Simulation summary

Formula & Space group & System & Functional & Remark & Result \\
\hline
hexagonal W4Cu3 & P6/mmm & with the lattice vectors of Nb4Cu3 & r2SCAN & - & density of states within about 0.2 eV of the Fermi energy 0.843 states/eV per atom \\
hexagonal AlSe & P63/mmc & - & r²SCAN-L & - & density of states within about 0.2 eV of the Fermi energy 0.319 states/eV per atom; average electron speed at the Fermi level 7.492 10⁵ m/s \\
tetragonal TiVCu2Ge4 & P4mm & - & LDA & - & density of states within about 0.2 eV of the Fermi energy 0.312 states/eV per atom \\
trigonal Ta2V4C3 & P3m1 & - & PBEsol & doubtful: the average over energy may be far from the value at the Fermi level itself, and can even change the other way & density of states within about 0.2 eV of the Fermi energy 0.426 states/eV per atom \\
tetragonal Ba2TaSnO6 & P4/mmm & - & PBEsol & - & density of states within about 0.2 eV of the Fermi energy 0.104 states/eV per atom; G_VRH 79.54 GPa; E_Hill 198.3 GPa; C11 299.8 GPa; C12 78.80 GPa; C13 60.79 GPa \\
tetragonal BaPt2Cu4 & I4/mmm & - & PBEsol & - & density of states within about 0.2 eV of the Fermi energy 0.393 states/eV per atom; G_VRH 45.96 GPa; E_Hill 123.5 GPa; C11 186.3 GPa; C12 121.9 GPa; C13 80.59 GPa \\
hexagonal Cu3Al5 & P-6m2 & - & rSCAN & - & density of states within about 0.2 eV of the Fermi energy 0.248 states/eV per atom \\
monoclinic Sr6AsN & C2/m & - & PBEsol & - & density of states within about 0.2 eV of the Fermi energy 0.824 states/eV per atom; G_VRH 11.29 GPa; E_Hill 28.41 GPa; Hill-averaged Poisson ratio 0.258; polycrystalline longitudinal sound velocity 3.213 km s⁻¹; transverse sound velocity vt of the polycrystalline aggregate 1.835 km s⁻¹ \\
orthorhombic ordered TiRh2Si0.5Ge0.5 & Cmmm & +0.75% biaxial strain parallel to (001) & OFR2 & - & density of states within about 0.2 eV of the Fermi energy 0.368 states/eV per atom; E_strained − E_unstrained 2.318 meV per atom; direction-averaged in-plane stress σip (positive for tension) 3.603 GPa \\
In2Ga2AsBi3 & Pmm2 & - & PBEsol & - & density of states within about 0.2 eV of the Fermi energy 0.124 states/eV per atom; G_VRH 17.79 GPa; E_Hill 46.86 GPa; Hill-averaged Poisson ratio 0.317; polycrystalline longitudinal sound velocity 3.102 km s⁻¹; transverse sound velocity vt of the polycrystalline aggregate 1.606 km s⁻¹ \\
TiCr2 & Fd-3m & - & HISS & - & density of states within about 0.2 eV of the Fermi energy 0.303 states/eV per atom \\
WMnNiAl & F-43m & +4.5% shear strain between [001] and [110] & r2SCAN & - & density of states within about 0.2 eV of the Fermi energy 1.066 states/eV per atom; average electron speed at the Fermi level 2.652 10⁵ m/s; E_strained − E_unstrained 10.43 meV per atom; shear component of the stress tensor 5.885 GPa \\